First-principles data

When a two-dimensional crystal of In2Sb2Te5Se is calculated with HSE06, the theoretical E_g is 0.75 eV.